Simulation summary

1. orthorhombic BaPd (Cmcm): r²SCAN average phonon frequency ⟨ω⟩ 73 cm^-1, Debye temp. (from avg. phonon frequency) 140 K, widest phononic band gap 0 cm^-1, vibrational zero-point energy 13.6 meV/atom, specific heat at constant volume at 298 K 0.202 J/g·K
2. orthorhombic CaPdP2O7 (Imma): r²SCAN electronic contribution to the dielectric constant 3.35, ε_ionic 6.50, index of refraction 1.83, optical anisotropy Δn 0.083, reflectance in the transparent region below the gap 0.086, electronic polarisability 14.5 Å³ per formula unit